First-principles data

PET-OMat-S (machine-learned potential) gives cubic MgGdNi4 (F-43m) a volume of 14.3 Å³/atom.